optB88-vdW//r²SCAN+rVV10 predicts that the reaction C4H9S* + H2 → BuSH + H* at a full inhibitor layer of butanethiol (bound by BuSH → C4H9S* + ½ H2; 6.1 per nm²) on bare copper(111) (lateral cell area: 1.48 nm²) (remark: r2SCAN+rVV10 missed its lab check on layers' densities and losses; a higher saddle may lie on the way) has an energy of the transition state with respect to the separated reactants of 1.22 eV and a largest on-path barrier, referenced to a local minimum along the path of 0.87 eV. rev-vdW-DF2 on r²SCAN+rVV10 geometries predicts that the reaction Si-O + HCl → Si-Cl + H-O of one molecule with one Si-O bond in Si$_{22}$C$_{22}$O$_{33}$H$_{66}$ model of organosilicate glass (SiCOH) with a methyl-to-silicon ratio of 1 (at one 1.64 Å bond picked for a low transition state, with the attacked Si bonded to O at 1.61, O at 1.64, O at 1.64 and C at 1.84 Å, and the leaving O to 2 Si at an angle of 127° to the bond) (remark: barely checked against measurements; the glass is a bond-switching model; probably about 0.2 eV too low, to judge by coupled cluster on molecules) has a reaction barrier measured from the free molecule and the empty glass of 0.86 eV and a ΔE‡ relative to the molecule's lowest minimum beside the bond of 1.36 eV. ωB97M-V//r²SCAN+rVV10 gives the reaction N-H* + HfCp(NMe2)3 → N-Hf(C5H5)(NMe2)2* + HNMe2 (HfCp(NMe2)3 = (cyclopentadienyl)tris(dimethylamido)hafnium) at a full inhibitor layer of methanesulfonic acid (bound by MeSO3H + NH2* → CH3SO3* + NH3; 3.4 per nm²) on amorphous Si$_3$N$_4$ with surface densities of 4.3 NH$_2$ and 4.3 NH per nm² (lateral cell area: 1.16 nm²) (remark: not checked against measurements; a spectator ligand has slipped on or left its metal; from a constrained structure, not a true saddle; its edge-sharing tetrahedra may be unusually reactive; one patch of a glass that a learned potential made; the slab has a lower form) an energy of the transition state with respect to the separated reactants of 1.50 eV, an activation energy E$_a$ referenced to the adsorbed state of 2.42 eV and an E$_{TS}$(inhibited) − E$_{TS}$(uninhibited), each at its best site of 2.04 eV. optB88-vdW//r²SCAN+rVV10 predicts that the reaction O-[C3H9Si]* + Ru(dmpd)2 → O-Ru(dmpd)* + [C3H9Si]dmpd (Ru(dmpd)2 = bis(2,4-dimethylpentadienyl)ruthenium) at a full inhibitor layer of (dimethylamino)trimethylsilane (bound by SiMe3(NMe2) + H* → SiC3H9* + C2H7N; 2.8 per nm²) on amorphous SiO2 with 4.1 OH per nm² (1.45 nm² cell) (remark: not checked against measurements; from a constrained structure, not a true saddle; one patch of a glass that a learned potential made; the slab has a lower form) has an energy of the transition state with respect to the separated reactants of 3.80 eV and an activation energy E$_a$ referenced to the adsorbed state of 4.64 eV. optB88-vdW//r²SCAN+rVV10 predicts that the reaction [C6H6N]* + Mo(CO)6 → [C6H6N]Mo(CO)5* + CO at a full inhibitor layer of aniline (bound by aniline + OH* → C6H6N* + H2O; 4.5 per nm²), less one molecule per cell, on amorphous Al$_2$O$_3$ with 7.2 OH/nm² (lateral cell area: 1.11 nm²) (remark: not checked against measurements; one patch of a glass that a learned potential made; the slab has a lower form) has an energy of the transition state with respect to the separated reactants of 1.03 eV, an activation energy E$_a$ referenced to the adsorbed state of 1.65 eV, a reaction energy with the products still adsorbed, referenced to the separated reactants of 0.40 eV and an energy of the separated products relative to the separated reactants of 0.41 eV. r²SCAN+rVV10 gives the reaction [CH3O3S]* + Hf(NMe2)4 → NMe2* + [CH3O3S]Hf(NMe2)3* (Hf(NMe2)4 = tetrakis(dimethylamido)hafnium) at a full inhibitor layer of methanesulfonic acid (bound by MeSO3H → CH3SO3* + ½ H2; 6.1 per nm²) on bare tungsten(110) (lateral cell area: 1.48 nm²) (remark: not checked against measurements; an inhibitor lifts off the surface, over an unknown barrier; from a constrained structure, not a true saddle; includes a rearrangement of the surface) an energy of the transition state with respect to the separated reactants of 6.60 eV and an activation energy E$_a$ referenced to the adsorbed state of 7.39 eV. optB88-vdW//r²SCAN+rVV10 predicts that the reaction [C6H5N]H* + Ti(NMe2)4 → [C6H5N]Ti(NMe2)3* + HNMe2 (Ti(NMe2)4 = tetrakis(dimethylamido)titanium) at a full inhibitor layer of aniline (bound by aniline → C6H6N* + ½ H2; 1.9 per nm²) on bare ruthenium(0001) (lateral cell area: 1.57 nm²) (remark: not checked against measurements) has an energy of the transition state with respect to the separated reactants of -0.44 eV, an activation energy E$_a$ referenced to the adsorbed state of 0.66 eV, a reaction energy with the products still adsorbed, referenced to the separated reactants of -1.18 eV and an energy of the separated products relative to the separated reactants of -0.70 eV. rev-vdW-DF2//r²SCAN+rVV10 gives the reaction O-[C4H12NSi]* + HfCp(NMe2)3 → O-Hf(C5H5)(NMe2)2* + [C4H12NSi]NMe2 (HfCp(NMe2)3 = (cyclopentadienyl)tris(dimethylamido)hafnium) at a full inhibitor layer of bis(dimethylamino)dimethylsilane (bound by SiMe2(NMe2)2 + H* → SiC4H12N* + C2H7N; 1.7 per nm²) on amorphous HfO$_2$ with 6.7 OH/nm² (lateral cell area: 1.19 nm²) (remark: not checked against measurements; a higher saddle may lie on the way; an unconfirmed saddle; one patch of a glass that a learned potential made; other bonds change too) an energy of the transition state with respect to the separated reactants of 1.46 eV and an activation energy E$_a$ referenced to the adsorbed state of 2.07 eV. rev-vdW-DF2//r²SCAN+rVV10 predicts that the reaction [C5H4N]* + Ru(PhEt)(Et-chd) → [C5H4N]Ru(PhEt)* + Et-chd (Ru(PhEt)(Et-chd) = (1-ethyl-1,4-cyclohexadiene)(ethylbenzene)ruthenium) at a full inhibitor layer of pyridine (bound by pyridine → C5H4N* + ½ H2; 4.5 per nm²) on clean TiN(100) surface (lateral cell area: 1.78 nm²) (remark: not checked against measurements; from a constrained structure, not a true saddle) has an energy of the transition state with respect to the separated reactants of 5.71 eV. r²SCAN+rVV10 predicts that the reaction SiMe3(NMe2) → SiMe3* + NMe2* (SiMe3(NMe2) = (dimethylamino)trimethylsilane) on bare WC(0001), ending in W (lateral cell area: 0.88 nm²) (remark: this method missed its lab check on barriers; a higher saddle may lie on the way; an unconfirmed saddle) has an energy of the transition state with respect to the separated reactants of -0.72 eV. PBE0-D3(BJ) on r²SCAN+rVV10 geometries gives the reaction Si-O + HBr → Si-Br + H-O of one molecule with one Si-O bond in methyl-terminated OSG (SiCOH) with Me/Si ≈ 0.67 (Si$_{27}$C$_{18}$O$_{45}$H$_{54}$ cell) (attack at Si bearing 3 O and 1 C, leaving O attached to 2 Si with a bond angle of 134°, at one 1.64 Å bond selected for a low-energy product) (remark: barely checked against measurements; the glass is a bond-switching model; probably about 0.2 eV too low, to judge by coupled cluster on molecules) a reaction barrier measured from the free molecule and the empty glass of 1.14 eV and a ΔE‡ relative to the molecule's lowest minimum beside the bond of 1.32 eV. rev-vdW-DF2 on r²SCAN+rVV10 geometries gives the reaction Si-O + HF → Si-F + H-O of one molecule with one Si-O bond in Si$_{32}$C$_{16}$O$_{48}$H$_{32}$ model of organosilicate glass (SiCOH) in which one bridge in four is CH$_2$ (3 typical bonds, averaged) (remark: barely checked against measurements; the glass is a bond-switching model; probably about 0.2 eV too low, to judge by coupled cluster on molecules) a reaction barrier measured from the free molecule and the empty glass of 1.03 eV and a ΔE‡ relative to the molecule's lowest minimum beside the bond of 1.46 eV. rev-vdW-DF2//r²SCAN+rVV10 gives the reaction MoCl5 → MoCl4* + Cl* at a full inhibitor layer of butanethiol (bound by BuSH + OH* → C4H9S* + H2O; 2.7 per nm²), less one molecule per cell, on amorphous TiO$_2$ with 4.1 OH/nm² (lateral cell area: 1.46 nm²) (remark: not checked against measurements; from a constrained structure, not a true saddle; one patch of a glass that a learned potential made; the top may be a constrained point on the way into the layer) an energy of the transition state with respect to the separated reactants of -0.35 eV and an E$_{TS}$(inhibited) − E$_{TS}$(uninhibited), each at its best site of 0.76 eV. r²SCAN+rVV10 gives the reaction Si-C + NH3 → Si-NH2 + H-C of one molecule with one Si-C bond in hydrogenated amorphous silicon carbonitride (SiCN:H) with 39% H (modelled as Si36N22C28H54) (at one 1.89 Å bond picked for a low product, with the attacked Si bonded to 1 H, 1 N and 2 C, and the leaving C to 1 H and 3 Si at angles of 90°, 110° and 146° to the bond) (remark: barely checked against measurements; the glass is a bond-switching model; probably about 0.2 eV too low, to judge by coupled cluster on molecules) a reaction barrier measured from the free molecule and the empty glass of 1.45 eV and a ΔE‡ relative to the molecule's lowest minimum beside the bond of 1.91 eV. ωB97M-V//r²SCAN+rVV10 gives the reaction Ru(tmm)(CO)3 → Ru(tmm)(CO)2* + CO (Ru(tmm)(CO)3 = tricarbonyl(trimethylenemethane)ruthenium) at a full inhibitor layer of trimethoxy(propyl)silane (bound by Si(nPr)(OMe)3 + H* → SiC5H13O2* + CH4O; 1.6 per nm²), less one molecule per cell, on amorphous Ta$_2$O$_5$ with 4.7 OH/nm² (lateral cell area: 1.27 nm²) (remark: not checked against measurements; an unconfirmed saddle; one patch of a glass that a learned potential made; the slab has a lower form) an energy of the transition state with respect to the separated reactants of 0.77 eV, an activation energy E$_a$ referenced to the adsorbed state of 1.53 eV and an E$_{TS}$(inhibited) − E$_{TS}$(uninhibited), each at its best site of 0.13 eV. optB88-vdW//r²SCAN+rVV10 predicts that the reaction Ru(tmm)(CO)3 → Ru(tmm)(CO)2* + CO* (Ru(tmm)(CO)3 = tricarbonyl(trimethylenemethane)ruthenium) on bare iridium(111) (lateral cell area: 1.02 nm²) (remark: r2SCAN+rVV10 missed its lab check on barriers) has an energy of the transition state with respect to the separated reactants of -2.46 eV.